{"compound": "cation-codoped polar orthorhombic HfO2 containing Ca (3.12% of cation sites) and W (3.12% of cation sites)", "system": "0 GPa, one Hf30CaWO64 quasirandom supercell, lowest of the unconstrained ferroelectric switching paths found, 32 formula units", "method": "PBEsol", "remark": "not checked against measurements; its saddle is one of uniform reversal", "ΔEsw (switching barrier) [meV per formula unit]": 52.4}
{"compound": "HNMe2 adsorbed on Cu(100), with half a layer of Cl in fourfold hollows (c(2×2))", "system": "undissociated, 0.99 molecules/nm²", "method": "r2SCAN+rVV10 in VASP", "remark": "not checked against measurements", "ΔE_ads (negative means binding) [eV]": -0.33}
{"compound": "OsAl", "space_group": "Pm-3m, no. 221", "system": "vacancy-assisted Ag migration, substitutional on the Os site, paired with V_Os", "method": "optB86b-vdW on r2SCAN geometries", "remark": "the same calculation in r2SCAN missed its lab check; an upper bound", "activation energy for diffusion with a frozen-in vacancy concentration [eV]": 2.71}
{"compound": "corundum (Al2O3)", "system": "pair made of a Hf substitutional on Al and the O self-interstitial, charge +1, atom: O with 1 O at 1.43 Å and 3 Al at 1.87 to 1.99 Å, bonded to the defect's own O", "method": "PBEsol ΔSCF on r2SCAN geometries", "remark": "such values missed their lab check", "binding-energy shift of the O 1s photoemission peak from its position in the defect-free material [eV]": 2.73}
{"compound": "thermal ALD of MoSi2 on Si-terminated tetragonal MoSi2(112) from Mo(N(CH3)2)4, then SiHCl3, then H2", "system": "doses: 10 Pa for 2 s then 100 Pa for 10 s then 100 Pa for 10 s, with 5 s purges", "method": "a mean-field microkinetic model on optB88-vdW//rev-vdW-DF2 (worse than guessing on published processes)", "remark": "this model missed its lab check; growth from the precursor alone may be false; the model has no sink for the precursor's carbon, so any that stays limits growth; unlimited, CVD-like growth from an endless supply of gas, off the film's composition, with solid Mo2C favoured", "net Mo deposition per ALD cycle at 200 °C [atoms/nm²]": 1.7, "net Mo deposition per ALD cycle at 300 °C [atoms/nm²]": 100, "net Si deposition per ALD cycle at 300 °C [atoms/nm²]": 0.012, "net Mo deposition per ALD cycle at 400 °C [atoms/nm²]": 6000, "net Si deposition per ALD cycle at 400 °C [atoms/nm²]": 0.77}
{"compound": "Si(100)-(2×1):H with one H per dimer Si atom", "system": "one impact of a neutral 25 eV Xe atom, straight down the normal, aimed 1.92 Å off the Si atom sitting 1.2 Å below the top and 0.14 Å off the Si atom sitting 2.5 Å below the top, slab at 0 K, depth measured downward from the host's highest atom, negative above", "method": "r2SCAN molecular dynamics", "remark": "one trajectory, not a mean", "potential energy gained by the system at time 63.9 fs [eV]": 8.19, "potential energy gained by the system at time 68.3 fs [eV]": 9.42, "potential energy gained by the system at time 162.4 fs [eV]": 17.66, "potential energy gained by the system at time 279 fs [eV]": 15.72, "potential energy gained by the system at time 404.4 fs [eV]": 15.21, "potential energy gained by the system at time 571.6 fs [eV]": 14.30}
{"compound": "alpha-Ga2O3", "space_group": "R-3c, no. 167", "system": "W substitutional on Ga, defect charge of +3", "method": "PBEsol", "distance between W and its 3 nearest O neighbours [Å]": 1.85, "harmonic tungsten–oxygen stretch constant for the 3 closest oxygen atoms [eV/Å²]": 20.6, "W–O distance (4th to 6th nearest O atoms) [Å]": 2.02, "W–O stretching force constant for the 4th to 6th nearest O atoms [eV/Å²]": 6.1}
{"compound": "V_O with added H near the a-HfO2/a-SiO2 interface", "system": "d_int = 5.5 Å (in a-SiO2, from interface #1)", "method": "HSE06", "remark": "one site in one model; one charge is only metastable; the passivant doesn't stay bonded at the defect; this method missed its lab check", "(+2/+1) charge transition level above the a-HfO2 VBM [eV]": -0.88}
{"compound": "gaseous PtBr4", "system": "name: platinum tetrabromide", "method": "G0W0@ωB97X-D3(BJ)//ωB97X-D3(BJ)", "remark": "not checked against measurements; a ground state's spin is unsure", "ionisation energy of occupied level 13, counted from the highest, degenerate levels grouped [eV]": 13.8, "ionisation energy of occupied level 14, counted from the highest, degenerate levels grouped [eV]": 14.2, "ionisation energy of occupied level 15, counted from the highest, degenerate levels grouped [eV]": 14.5, "ionisation energy of occupied level 16, counted from the highest, degenerate levels grouped [eV]": 14.6, "ionisation energy of occupied level 17, counted from the highest, degenerate levels grouped [eV]": 14.7, "ionisation energy of occupied level 18, counted from the highest, degenerate levels grouped [eV]": 14.9}
{"compound": "monoclinic (P21/c) Hf0.5Zr0.5O2 with Ga on 3.12% of the cation sites and P on 3.12% of the cation sites", "system": "stress-free, one quasi-random Hf15Zr15GaPO64 cell", "method": "PBEsol", "remark": "not checked against measurements", "E − E_Pca2_1 [meV per formula unit]": -58.5}
{"compound": "W(100) surface carrying 1.3 adsorbed fluorine atoms per nm², with no termination before adsorption", "system": "reaction 1/2 F2(g) → F(surface), 0.80 nm² surface cell", "method": "rev-vdW-DF2//r2SCAN+rVV10", "remark": "r2SCAN+rVV10 missed its lab check; r2SCAN+rVV10's magnetism here may be an artefact", "mean reaction energy between zero coverage and this coverage [eV]": -4.44}
{"compound": "the reaction Ti(CH3)Cl2* → TiCl2* + CH3* on Si/Ti-terminated Ti5Si3(0001)", "method": "rev-vdW-DF2", "remark": "the program warned about an electronic state", "Ti-C bond length in the transition state (breaking bond) [Å]": 2.58, "ν‡ (magnitude of the imaginary frequency, fixed slab) [1/cm]": 103, "q_Bader(ads) at the TS [e]": -0.81, "ZPE correction to the forward barrier [eV]": -0.02}
{"compound": "AlN", "system": "Co substitutional on Al, RTA at 300 K, q = +1, S = 5/2, n_def = 1×10²⁰ cm⁻³, without phonon–carrier scattering", "method": "HSE06 (partly with r2SCAN force constants) + T-matrix and Boltzmann transport", "remark": "the same calculation in r2SCAN missed its lab check on dopants that give free carriers; the defect's scattering is probably a little low; leaves out scattering by the defect's spin or reorientation", "phonon frequency at 50% cumulative lattice thermal conductivity [THz]": 3.5, "phonon mean free path Λ corresponding to a normalized cumulative thermal conductivity of 50% [nm]": 550}
{"compound": "Y adatom on Pd(100)", "method": "transition-state theory on RPBE with PBEsol's prefactor", "remark": "the same calculation in r2SCAN+rVV10 missed its lab check on barriers; the program warned about an electronic state; the slab's magnetism may be an artefact; the prefactor is assumed, and may be tenfold off", "site-exchange rate per path with a top-layer atom, 25 °C [s⁻¹]": 2.2, "site-exchange rate per path with a top-layer atom, 100 °C [s⁻¹]": 560, "site-exchange rate per path with a top-layer atom, 250 °C [s⁻¹]": 320000, "site-exchange rate per path with a top-layer atom, 400 °C [s⁻¹]": 1.1e+07}
{"compound": "amorphous mixed oxide of indium, gallium and zinc in the atomic proportions 1:4:1", "system": "O atom (bonded to 2 In, 1 Ga and 1 Zn; 3.47 Å from the defect) at an O vacancy holding one H (charge -1; as H on metal; the missing O was bonded to 2 Ga; nearest metals Ga at 1.9 Å, Ga at 2.3 Å, Zn at 2.6 Å, Ga at 2.9 Å and Zn at 3.0 Å)", "method": "HSE06 on r2SCAN geometries", "remark": "such values missed their lab check; a learned potential made the glass; metals trap two of the electrons, and in HSE06 such forms are almost never as stable as charge +1", "C_Q(¹⁷O) [MHz]": -3.52}
{"compound": "pristine cobalt (0001) substrate", "system": "surface Co atom (bonded to 9 Co, and to C of the adsorbate; level with the adsorbate-free surface's top heavy atom; one of 2 alike) beside the adsorbed product of the step ZnEt2 → ZnEt* + Et*, adsorption density 1.19 nm⁻²", "method": "r2SCAN on r2SCAN+rVV10 geometries", "remark": "the product may have lower forms", "ground-state Bader charge of Co [e]": 0.10, "Bader charge of Co with the core hole (hole charge included) [e]": -0.02, "m_spin at the Co site (ground state) [μB]": 1.80, "μ_spin(Co) with the core hole [μB]": 0.48}
{"compound": "gallium zinc oxide (amorphous, 1 Ga per 5 Zn)", "system": "O atom (of a hydroxyl; neighbours Zn at 2.01 Å (which has 4 O), Zn at 2.03 Å (4 O), Zn at 2.07 Å (4 O); H at 0.968 Å; 0.97 Å from the defect) at interstitial H (charge +1; as a hydroxyl; nearest metals Zn at 2.3 Å, Zn at 2.5 Å, Zn at 2.5 Å, Zn at 2.6 Å and Zn at 2.7 Å)", "method": "HSE06 on r2SCAN geometries", "remark": "such values missed their lab check; a learned potential made the glass", "C_Q(¹⁷O) [MHz]": -6.27, "quadrupolar asymmetry parameter ηQ": 0.12}
{"compound": "gaseous n-C3F7OCF=CF2", "system": "name: perfluoro(propyl vinyl ether)", "method": "G0W0@ωB97X-D3(BJ)//ωB97X-D3(BJ)", "remark": "not checked against measurements", "ionisation energy of occupied level 13, counted from the highest, degenerate levels grouped [eV]": 20.7, "ionisation energy of occupied level 14, counted from the highest, degenerate levels grouped [eV]": 21.1, "ionisation energy of occupied level 15, counted from the highest, degenerate levels grouped [eV]": 21.6, "ionisation energy of occupied level 16, counted from the highest, degenerate levels grouped [eV]": 21.8, "ionisation energy of occupied level 17, counted from the highest, degenerate levels grouped [eV]": 22.5, "ionisation energy of occupied level 18, counted from the highest, degenerate levels grouped [eV]": 23.3}
{"compound": "bare Ge(100) in the p(2×2) buckled-dimer reconstruction", "system": "C atom (bonded to 2 H, C and Ga; C-C 1.52 Å, C-Ga 2.07 Å) of intact adsorbed GaEt3, adsorption density 0.78 nm⁻²", "method": "HSE06 ΔSCF on r2SCAN+rVV10 geometries", "remark": "its lab check passed, but had no case like this; at best metastable, as a reacted form is lower", "binding energy Eb of the carbon 1s level with respect to the vacuum level of the surface without adsorbates (calibrated to one measured line) [eV]": 288.14}
{"compound": "reaction Ti(CH3CH(CH3)O)4(g) → Ti(s) + 4 C2H2(g) + 4 CO(g) + 10 H2(g)", "method": "RPBE//rev-vdW-DF2", "remark": "this method missed its lab check, putting depositions too far uphill", "E_elec(products) − E_elec(reactants) [eV]": 22.26, "ΔG at 200 °C with each gas at 1 bar [eV]": 8.16, "ΔG at 300 °C with each gas at 1 bar [eV]": 5.80, "ΔG at 400 °C with each gas at 1 bar [eV]": 3.42}
{"compound": "gaseous SiMe2(NH2)", "system": "name: amidodimethylsilicon", "method": "G0W0@ωB97X-D3(BJ)//ωB97X-D3(BJ)", "remark": "not checked against measurements", "ionisation energy of occupied level 13, counted from the highest, degenerate levels grouped [eV]": 22.7, "ionisation energy of occupied level 14, counted from the highest, degenerate levels grouped [eV]": 26.7}
{"compound": "adsorbed cyclic C(CH2CH3)(SiI3)CHCHCHCH on the CoSi2(110) surface exposing both Co and Si", "method": "r2SCAN+rVV10//rev-vdW-DF2", "remark": "the same calculation in rev-vdW-DF2 missed its lab check", "binding energy to the surface (negative if bound) [eV]": -1.30, "formation energy w.r.t. CH4(g) + SiH4(g) + HI(g) + H2(g) [eV]": 4.56}
{"compound": "substitutional Zn on the Ir site at the Σ3 (112)[1-10] symmetric tilt grain boundary of CsCl-type IrAl", "system": "A = 0.88 nm² per solute", "method": "PBEsol", "remark": "not checked against measurements", "Rice-Wang change in work of separation per solute atom, solute at its most stable site on either fracture surface (negative if embrittling) [eV]": -1.62}
{"compound": "a-InGaZnO4 surface at a coverage of 6.9 OH/nm²", "system": "band of the Ga-O stretch of O bonded to Ga, In and Zn (mixed with the Zn-O stretch of O bonded to two Ga and two Zn; one mode per cell) at the reacting site before the step O-H* + O-ZnEt* → (O)2Zn* + C2H6 (earlier: ZnEt2 binds at O-H and loses Et as C2H6), cell area 1.2 nm²", "method": "PBEsol", "remark": "not checked against measurements; one small patch, and a learned potential made the glass; less sure, as it couples to atoms that were held", "per-cell infrared absorption intensity for light polarized normal to the surface [km/mol]": 12}
{"compound": "gaseous ZnClBr", "system": "name: bromochlorozinc", "method": "r2SCAN-D4//ωB97X-D3(BJ)", "remark": "not checked against measurements; this method's vertical and adiabatic electronic energies are in an impossible order, so at least one is poor", "adiabatic ionisation energy [eV]": 10.69}
{"compound": "hexagonal La2O3", "space_group": "P-3m1", "system": "interstitial H next to interstitial O, charge -1, at a 6-fold site of O, C2h symmetry, local vibrational mode: the 5th highest of 5, mostly of atoms other than the defect's H and O", "method": "r²SCAN", "remark": "its lab check passed, but had no case like this; the structure may be metastable in r2SCAN; may lie within the host's longitudinal optical band", "isotopic shift in harmonic frequency when the defect's ¹⁶O is replaced by ¹⁸O [1/cm]": -0.7}
{"compound": "amorphous In-Ga-Zn oxide (In:Ga:Zn = 2:1:2)", "system": "O atom (bonded to 2 In and 1 Zn at 2.01 to 2.10 Å), defect-free, quenched sample 6", "method": "HSE06 on r2SCAN geometries", "remark": "such values missed their lab check; a learned potential made the glass; the sign means little, as η is near 1", "C_Q(¹⁷O) [MHz]": -4.63}
{"compound": "fluorinated monoclinic HfO2(001), with 7.6 bridging F per nm²", "system": "recoil ejection of HfF2 from the surface, kick along the outward normal to the group HfF2 as a whole with ligands that it shared with its neighbours, which has 4 Hf-O and 2 F-Hf bonds to the surface and whose Hf lies 1.13 Å below the highest atom, 1.06 nm² cell at 0 K, one trajectory after a recoil of 15.49 eV, the departing fragment being the kicked atoms with any ligands that hung on them, less any that have broken away", "method": "r2SCAN molecular dynamics", "remark": "may be off, as the trajectory didn't conserve energy well", "restoring force acting on the outgoing fragment, t = 15.17 fs [eV/Å]": 6.52, "restoring force acting on the outgoing fragment, t = 31.34 fs [eV/Å]": 5.21, "restoring force acting on the outgoing fragment, t = 49.08 fs [eV/Å]": 4.27, "restoring force acting on the outgoing fragment, t = 70.08 fs [eV/Å]": 5.18, "restoring force acting on the outgoing fragment, t = 94.08 fs [eV/Å]": 3.88, "restoring force acting on the outgoing fragment, t = 127.39 fs [eV/Å]": 3.16}
{"compound": "a-Ta2O5 with OH coverage of 4.7 nm⁻²", "system": "Ta atom (in C6H18N3Ta; bonded to 3 N, and to 2 O of the surface) of the adsorbed product of the step O-H* + O-Ta(NMe2)4* → (O)2Ta(NMe2)3* + HNMe2 (earlier: Ta(NMe2)5 binds at O-H and loses NMe2 as HNMe2), adsorption density 0.79 nm⁻²", "method": "HSE06 ΔSCF on r2SCAN+rVV10 geometries", "remark": "not checked against measurements; one small patch, and a learned potential made the glass; the surface is metastable, as it has a lower form; the product may have lower forms; less sure for a transition metal in a compound", "core-level Ta 4f7/2 binding-energy shift relative to Ta bonded to 5 N in gaseous Ta(NMe2)5 [eV]": 0.95}
{"compound": "Ca/Nb co-substituted wurtzite GaN with cation-site fractions of 25% Ca and 12.5% Nb", "system": "fully relaxed, single Ga30Ca12Nb6N48 SQS", "method": "HSE06", "remark": "not checked against measurements", "a-axis lattice constant [Å]": 3.366, "lattice constant c [Å]": 5.447}
{"compound": "amorphous HfO2/amorphous InGa3Zn2O8 heterostructure", "system": "O vacancy (charge +2; 1.1 Å into the amorphous HfO2 from the interface; nearest its centre are O at 1.6 Å, Hf at 2.0 Å and O at 2.0 Å) in a stack", "method": "PBEsol on HSE06 geometries", "remark": "atoms' shifts narrowly missed their lab check; one small model of the interface; includes a wider rearrangement of the stack", "initial-state contribution to the defect-induced O 1s binding-energy shift ΔEB of an individual atom 3.5 Å from the defect center (algebraically lower of 2 distinct shifts at that distance) [eV]": -0.12, "defect-induced O 1s core-level binding energy shift (initial-state approximation, single atom at 3.5 Å from the defect centre, higher-valued of 2 groups there) [eV]": 0.10, "initial-state O 1s binding energy shift due to the defect, for a single atom 3.6 Å from the defect centre [eV]": 0.60, "initial-state Zn 2p binding energy shift due to the defect, for a single atom 3.7 Å from the defect centre [eV]": 0.55, "initial-state O 1s binding energy shift due to the defect, for a single atom 3.7 Å from the defect centre [eV]": 0.18}
{"compound": "TaP", "space_group": "I41md, no. 109", "system": "free-standing 1.14 nm thick (001) film, 8 atomic layers thick, inequivalent surfaces, Ta-terminated top covered by an ordered nitrogen overlayer at 9 atoms nm⁻², T = 300 K, current ∥ the less conductive in-plane ⟨100⟩ axis", "method": "RPBE on rescaled r2SCAN geometries", "remark": "not checked against measurements; for the clean film: functionals differ widely on its moments", "G_bal/G_bal,clean along the same crystal direction": 0.827}